Computed values

When α-Cu4Ti is calculated with DFT-r2SCAN, the volume is 12.3 Å³ per atom.
When K2GeBr6 (No. 87) is calculated with r2SCAN+rVV10, the density is 3.89 g/cm³, the energy above competing phases is 34 meV/atom and the cohesive energy is 2.86 eV/atom.
We ran DFT-HSE06 on Li2NaH3 (No. 36) and found that its calculated least direct gap is 5.21 eV.
When Sn8GaGe (No. 82) is calculated with DFT-r2SCAN, the volume is 25.7 Å³ per atom.
When Mo2AlTlO8 (No. 164) is calculated with DFT-r2SCAN, the formation energy is -2.25 eV per atom.
We ran DD-r2SCANH with spin-orbit coupling on dolomite-type MgCdC2O6 and found that its calculated band gap is 7.80 eV.
When skutterudite Ru4YP12 is calculated with DFT-PBEsol, the mean linear thermal expansion at 300 K in the full quasi-harmonic approximation by PBEsol is 7.4 10⁻⁶/K and the share of the other modes' expansion at 300 K that stiffening modes cancel, by PBEsol is 0.0 %.
We ran r2SCAN+rVV10 on ZnHgBa4As4 (No. 23) (temperature: 300) and found that its share of the heat-carrying phonons' scattering that is by four-phonon collisions at 300 K by the Boltzmann equation in r2SCAN is 6 % and its free path beyond which half of the heat is carried at 300 K by the Boltzmann equation in r2SCAN is 21.4 nm.
When Re2MoB2 (No. 127) is calculated with DFT-r2SCAN, the density is 14.61 g/cm³, the energy above competing phases is 238 meV/atom, the cohesive energy is 6.75 eV/atom and the states at Fermi level is 0.51 per eV per atom.
We ran DFT-r2SCAN on Ni2NaO4 (No. 6) (remark: the magnetic order is undecided) and found that its largest atomic moment is 0.82 μB, its magnetisation is 0.15 T, its size of the spin polarisation at Fermi level is 100 % and its lead of parallel spins over the best other order is 0.0 meV per magnetic atom.
When CuNdOTe (No. 129) is calculated with DFT-r2SCAN, the volume is 19.8 Å³ per atom.
When VThN3 (No. 26) is calculated with DFT-r2SCAN, the magnetic moment is 0.00 μB per atom.